Computed values

Q: What does DLPNO-CCSD(T)/CBS//B3LYP-D4 plus ωB97M-V/SMD solvation give for the reaction of HF with SiH(OH)2(SiH3) in water to give SiF(OH)2(SiH3) and H2 (in pure water, 1 M undissociated molecules, continuum solvation only) (remark: checked against only a few measurements; the continuum hydrates HF too weakly)?
A: The ΔG of reaction (25 °C) is -125.4 kJ/mol.

Task: estimate the ωB97M-V/C-PCM//B3LYP-D4 result for the aqueous reaction H2O + SiH2(SiH3)2 → SiH2(OH)(SiH3) + SiH4 (undissociated molecules at 1 mol/L in pure water, no explicit solvent) (remark: checked against only a few measurements).
Answer: ΔG of reaction (25 °C) -77.0 kJ/mol

Q: What does r2SCAN-D4/SMD//B3LYP-D4 give for the aqueous reaction H3PO4 + Ti(OH)3(OTiF3) → TiF3(OP(O)(OH)2) + Ti(OH)4 (undissociated molecules at 1 mol/L in pure water, no explicit solvent) (remark: checked against only a few measurements)?
A: The ΔG of reaction (25 °C) is 25.1 kJ/mol.

Task: estimate the ωB97M-V/SMD//B3LYP-D4 result for the aqueous reaction H2O2 + SiH(SiH3)3 → Si(OOH)(SiH3)3 + H2 (undissociated molecules at 1 mol/L in pure water, no explicit solvent) (remark: checked against only a few measurements).
Answer: ΔG of reaction (25 °C) -20.6 kJ/mol and electronic reaction energy -18.9 kJ/mol

Task: estimate the ωB97M-V/SMD//B3LYP-D4 result for the aqueous reaction HF + Ge(OH)(SiH3)3 → GeF(OH)(SiH3)2 + SiH4 (undissociated molecules at 1 mol/L in pure water, no explicit solvent) (remark: checked against only a few measurements; the continuum hydrates HF too weakly).
Answer: ΔG of reaction (25 °C) -57.8 kJ/mol and electronic reaction energy -49.3 kJ/mol

Task: estimate the r2SCAN-D4/SMD//B3LYP-D4 result for the reaction of HF with SiH(OH)(PH2)(SiH3) in water to give SiF(OH)(PH2)(SiH3) and H2 (in pure water, 1 M undissociated molecules, continuum solvation only) (remark: checked against only a few measurements; the continuum hydrates HF too weakly).
Answer: ΔG of reaction (25 °C) -120.5 kJ/mol

Task: estimate the LC-ωPBE-D3(BJ)/SMD//B3LYP-D4 result for the reaction Si(OH)2(CH3)(OSi(OH)3) + H2O → Si(OH)3(CH3) + Si(OH)4 in aqueous solution (in pure water, 1 M undissociated molecules, continuum solvation only) (remark: checked against only a few measurements).
Answer: ΔG of reaction (25 °C) 5.9 kJ/mol

Task: estimate the ωB97M-V/C-PCM//B3LYP-D4 result for the reaction of HF with Si(OH)(AsH2)(SiH3)2 in water to give SiF(OH)(AsH2)(SiH3) and SiH4 (in pure water, 1 M undissociated molecules, continuum solvation only) (remark: checked against only a few measurements).
Answer: ΔG of reaction (25 °C) -141.6 kJ/mol

Task: estimate the DLPNO-CCSD(T)/CBS//B3LYP-D4 plus ωB97M-V/SMD solvation result for the reaction of HF with Si(OH)(NH2)2(OSiH3) in water to give SiF(OH)(NH2)2 and SiH3(OH) (in pure water, 1 M undissociated molecules, continuum solvation only) (remark: checked against only a few measurements; the continuum hydrates HF too weakly).
Answer: ΔG of reaction (25 °C) -34.3 kJ/mol

Task: estimate the LC-ωPBE-D3(BJ)/SMD//B3LYP-D4 result for the reaction of HCl with Ge(OH)3(OSiH3) in water to give SiH3(OH) and GeCl(OH)3 (in pure water, 1 M undissociated molecules, continuum solvation only) (remark: checked against only a few measurements).
Answer: ΔG of reaction (25 °C) -23.0 kJ/mol

Task: estimate the r2SCAN-D4/SMD//B3LYP-D4 result for the process H2O2 + Nb(O)(OH)2(NHNb(O)(OH)2) → Nb(O)(OH)2(NH2) + Nb(O)(OH)2(OOH) in the aqueous phase (in pure water, 1 M undissociated molecules, continuum solvation only) (remark: checked against only a few measurements).
Answer: ΔG of reaction (25 °C) -59.7 kJ/mol

Task: estimate the r2SCAN-D4/SMD//B3LYP-D4 result for the aqueous reaction HOOCCOOH + In(OH)2(OGa(OH)2(H2O))(H2O) → In(OH)2(OC(O)(C(O)(OH)))(H2O) + Ga(OH)3(H2O) (in pure water, 1 M undissociated molecules, continuum solvation only) (remark: checked against only a few measurements).
Answer: ΔG of reaction (25 °C) -4.5 kJ/mol

Task: estimate the ωB97M-V/C-PCM//B3LYP-D4 result for the reaction Si(CH3)3(OSi(OH)3) + NH2OH → Si(CH3)3(ONH2) + Si(OH)4 in aqueous solution (in pure water, 1 M undissociated molecules, continuum solvation only) (remark: checked against only a few measurements).
Answer: ΔG of reaction (25 °C) 19.0 kJ/mol

Task: estimate the LC-ωPBE-D3(BJ)/SMD//B3LYP-D4 result for the aqueous reaction H3PO4 + SiH2(GeH3)2 → P(O)(OH)2(OSiH2GeH3) + GeH4 (undissociated molecules at 1 mol/L in pure water, no explicit solvent) (remark: checked against only a few measurements).
Answer: ΔG of reaction (25 °C) -50.1 kJ/mol

Task: estimate the ωB97M-V/SMD//B3LYP-D4 result for the reaction of SiF4 with NH3 in water to give HF and SiF3(NH2) (in pure water, 1 M undissociated molecules, continuum solvation only) (remark: checked against only a few measurements; the continuum hydrates HF too weakly).
Answer: ΔG of reaction (25 °C) 42.9 kJ/mol and electronic reaction energy 44.8 kJ/mol

Q: What does ωB97M-V/C-PCM//B3LYP-D4 give for the reaction of H2O with SiH4 in water to give SiH3(OH) and H2 (in pure water, 1 M undissociated molecules, continuum solvation only) (remark: checked against only a few measurements)?
A: The ΔG of reaction (25 °C) is -62.5 kJ/mol.

Task: estimate the PBE0-D3(BJ)/SMD//B3LYP-D4 result for the aqueous reaction HF + H16OSi10 (SMILES O[SiH]1[SiH]2[SiH2][SiH]3[SiH2][SiH]([SiH2]2)[SiH2][SiH]1[SiH2]3) → H15FOSi10 (SMILES O[Si]1(F)[SiH]2[SiH2][SiH]3[SiH2][SiH]([SiH2]2)[SiH2][SiH]1[SiH2]3) + H2 (in pure water, 1 M undissociated molecules, continuum solvation only) (remark: checked against only a few measurements; the continuum hydrates HF too weakly).
Answer: ΔG of reaction (25 °C) -96.6 kJ/mol

Q: What does DLPNO-CCSD(T)/CBS//B3LYP-D4 plus ωB97M-V/SMD solvation give for the aqueous reaction SiF(OSiH3)3 + H3PO4 → SiF(OSiH3)2(OP(O)(OH)2) + SiH3(OH) (undissociated molecules at 1 mol/L in pure water, no explicit solvent) (remark: checked against only a few measurements)?
A: The ΔG of reaction (25 °C) is 17.0 kJ/mol.

Task: estimate the r2SCAN-D4/SMD//B3LYP-D4 result for the reaction between H2O and Nb(O)(OH)2(ONb(O)(OH)2) in water yielding two equivalents of Nb(O)(OH)3 (in pure water, 1 M undissociated molecules, continuum solvation only) (remark: checked against only a few measurements).
Answer: ΔG of reaction (25 °C) 5.4 kJ/mol

Q: What does PBE0-D3(BJ)/SMD//B3LYP-D4 give for the reaction of H2O2 with SiH(SiH3)2(SiH2OH) in water to give H2O and SiH(SiH3)2(OSiH2OH) (in pure water, 1 M undissociated molecules, continuum solvation only) (remark: checked against only a few measurements)?
A: The ΔG of reaction (25 °C) is -484.3 kJ/mol.

Q: What does DLPNO-CCSD(T)/CBS//B3LYP-D4 plus ωB97M-V/SMD solvation give for the aqueous reaction HCl + Sn(OH)3(OIn(OH)2(H2O)) → InCl(OH)2(H2O) + Sn(OH)4 (undissociated molecules at 1 mol/L in pure water, no explicit solvent) (remark: checked against only a few measurements)?
A: The ΔG of reaction (25 °C) is -86.2 kJ/mol.

Q: What does r2SCAN-D4/SMD//B3LYP-D4 give for the aqueous reaction HOOCCOOH + In(OH)2(OGa(OH)2(H2O))(H2O) → Ga(OH)2(OC(O)(C(O)(OH)))(H2O) + In(OH)3(H2O) (in pure water, 1 M undissociated molecules, continuum solvation only) (remark: checked against only a few measurements)?
A: The ΔG of reaction (25 °C) is 12.6 kJ/mol.

Task: estimate the ωB97M-V/C-PCM//B3LYP-D4 result for the aqueous reaction CH3C(O)OOH + H8Si4 (SMILES [SiH2]1[SiH2][SiH2][SiH2]1) → CH3COOH + H8OSi4 (SMILES O1[SiH2][SiH2][SiH2][SiH2]1) (undissociated molecules at 1 mol/L in pure water, no explicit solvent) (remark: checked against only a few measurements).
Answer: ΔG of reaction (25 °C) -521.6 kJ/mol

Q: What does PBE0-D3(BJ)/SMD//B3LYP-D4 give for H2O(aq) + In(OH)2(OInF2(H2O))(H2O)(aq) → InF2(OH)(H2O)(aq) + In(OH)3(H2O)(aq) (in pure water, 1 M undissociated molecules, continuum solvation only) (remark: checked against only a few measurements)?
A: The ΔG of reaction (25 °C) is 45.1 kJ/mol.